Simulation summary

Q: What does a learned potential, on a structure that the potential relaxed and DFT didn't give for K2FeO3 (C2/c)?
A: The V_MLIP (MLIP-relaxed geometry, not DFT-relaxed) is 15.01 Å³ per atom, the formation energy from a machine-learning potential on its own relaxed structure without DFT relaxation is -1.631 eV/atom and the machine-learned force field energy above the hull of competing phases (MLFF-optimised geometry, not optimised by DFT) is 28 meV/atom.

Task: estimate the r2SCAN+rVV10 result for ThBi2 (P4/nmm).
Answer: formation energy per atom -0.69 eV/atom

Q: What does DFT-PBE give for TbTa2B6 (P6/mmm)?
A: The formation energy per atom is -0.66 eV/atom.

Task: estimate the DFT-r2SCAN result for BaRh2Ge2 (P21/c).
Answer: ρ_calc 7.44 g cm⁻³, energy above the convex hull of competing phases 17 meV/atom, E_coh per atom 4.94 eV/atom and density of states at the Fermi level 0.35 per eV per atom